First-principles data

## α-Al2O3 in R-3c, F on O's site next to Zr on Al's site, charge -2, atom: Al with 1 F at 1.81 Å and 5 O at 1.97 to 2.10 Å, 1.8 Å from the defect
DFT-r2SCAN results
Bader charge of Al (ground state): 2.04 e
change in the Bader charge of Al (from the perfect crystal): -0.47 e